Calculated properties

At the HSE06 level, B4AlPSb4 (space group R3m) shows a volume of 18.4 Å3/atom.
According to HISS+SOC, NaMg4Sb3 (space group P4/mmm, no. 123) (pressure: 2 GPa) has a volume of 27.6 Å3/atom.